The (011) surface of Ti3GeO8 (C222, No. 21) was studied in r2SCAN meta-GGA, where its γ_surf equals 0.99 J/m2. Within r2SCAN meta-GGA, a Ti3Tc/a-HfO2 gate stack (remark: a learned potential made the glass; this method failed a lab check: effective work function on HfO₂) is found to have an effective workfunction Φ_eff of 3.62 eV. bilayer SiAs2 was studied in r2SCAN+rVV10 (remark: this method failed a lab check: normal stiffness), where its normal stiffness equals 46.6 GPa/nm. a bilayer with bismuth oxychloride on top of MgAl2Se4 was studied in r2SCAN+rVV10 with HSE06 band edges (remark: this method failed a lab check: barrier for holes), where its valence-band offset (MgAl2Se4 minus BiOCl) equals 2.87 eV.